First-principles data

DFT (PBE) run on GeBiSbS4, isolated sheet (remark: doubtful) finished: ionization potential = 5.89 eV
DFT (PBEsol) run on CrPSe4, sheet, +1.5% biaxial strain in its plane finished: ionization potential = 5.28 eV
r2SCAN+D3(BJ) run on SnSiS2Se2, isolated sheet (remark: doubtful) finished: ionization potential = 6.32 eV
hybrid DFT (HSE06) run on TiPt2S2Se4, isolated sheet (remark: doubtful) finished: ionization potential = 6.07 eV
DFT (r2SCAN) run on ZrS2, isolated sheet, uniaxial Δa/a_0 = +2%, with a the shortest lattice vector finished: ionization potential = 6.79 eV
DFT (PBEsol) run on Sc2SeTe2, isolated sheet (remark: doubtful) finished: ionization potential = 5.34 eV
HSEsol run on InGaS2, sheet, on the lattice of InGaSe2 (remark: doubtful) finished: ionization potential = 6.78 eV
DFT (PBE) run on MoO3, sheet, +2.4% biaxial strain in its plane finished: ionization potential = 8.63 eV
DFT (PBE) run on WMoS2Se2, sheet, -0.8% biaxial strain in its plane finished: ionization potential = 5.44 eV
SCAN run on MoS2, isolated sheet, uniaxially strained in-plane by +1.5%, normal to a shortest lattice vector finished: ionization potential = 6.14 eV
DFT (PBEsol) run on ScTeCl, isolated sheet, uniaxial Δa/a_0 = +2% at fixed transverse dimensions, with a the shortest lattice vector finished: ionization potential = 6.93 eV
DFT-LDA run on PtAsF, isolated sheet, ε_yy = +3%, other strain components zero, y in-plane and ⊥ shortest lattice vector (remark: doubtful) finished: ionization potential = 6.29 eV
DFT (PBEsol) run on Sb6STe8, isolated sheet, under an in-plane biaxial strain of +0.8% finished: ionization potential = 4.97 eV
DFT (PBE) run on SnO, sheet, +0.5% biaxial strain in its plane finished: ionization potential = 5.24 eV
DFT (PBEsol) run on MgI2, isolated sheet finished: ionization potential = 6.38 eV
DFT (PBE) run on GeS, isolated sheet, uniaxially strained in-plane by +2.4%, normal to a shortest lattice vector finished: ionization potential = 4.62 eV
DFT (PBE) run on TiSnTeSSe2, isolated sheet, under an in-plane biaxial strain of +2% finished: ionization potential = 5.60 eV
DFT (PBE) run on ordered In0.5Ga0.5Se, isolated sheet, uniaxial Δa/a_0 = +3.2% at fixed transverse dimensions, with a the shortest lattice vector (remark: doubtful) finished: ionization potential = 5.79 eV
DFT (r2SCAN) run on MoSSe, sheet (remark: doubtful) finished: ionization potential = 6.20 eV
DFT (r2SCAN) run on ordered WS1.5Se0.5, isolated sheet (remark: doubtful) finished: ionization potential = 5.53 eV
DFT (r2SCAN) run on LaYGeI2, sheet, -0.75% biaxial strain in its plane (remark: doubtful) finished: ionization potential = 5.01 eV
rSCAN run on Pt3SeS5, isolated sheet, under an in-plane biaxial strain of +2.25% (remark: doubtful) finished: ionization potential = 6.67 eV
hybrid DFT (HSE06) run on MgAl2H8, isolated sheet, under an in-plane biaxial strain of +1.5% finished: ionization potential = 8.67 eV
DFT (PBE) run on Al6Se5S, isolated sheet finished: ionization potential = 5.82 eV